Calculated properties

Formula & Case & Method & Remark & Activation energy for reaction out of the adsorbed state from the Arrhenius equation at 250 °C [eV] & log10 of the rate constant from the adsorbed state in s⁻¹ at 250 °C & log10 of the back-reaction rate constant in s⁻¹ at 250 °C & log10 of the reaction probability at 250 °C \\
\hline
amorphous SiO$_2$ with 4.1 OH/nm² & reaction Mo(CO)6 → Mo(CO)5* + CO, 1.45 nm² surface unit cell, gas-phase pressure of 10 Pa & transition-state theory on optB88-vdW//r2SCAN+rVV10 & r2SCAN+rVV10 missed its lab check on sticking probabilities; one patch of a glass that a learned potential made; the slab has a lower form & 1.08 & 2.9 & 9.4 & -6.6 \\